Simulation summary

step from cyclo[C(C(C)(CH$_{3}$))CHCC(C)CHCH]* and O* (initial state) to cyclo[C(C(C)(CH$_{2}$))CHCC(C)CHCH]* and OH* (final state) on the Ru(10$\bar{1}$1) facet; rev-vdW-DF2 (remark: this method missed its lab check); activation energy relative to the separately adsorbed reactants 1.63 eV
MoCl$_{4}$* + Zn* → MoCl$_{3}$* + ZnCl* on Mo(110) (14.3 Zn/nm² precoverage), slab area 1.12 × 10⁻¹⁴ cm² per cell; rev-vdW-DF2 (remark: this method missed its lab check on clean surfaces' barriers); activation energy relative to the separately adsorbed reactants 0.51 eV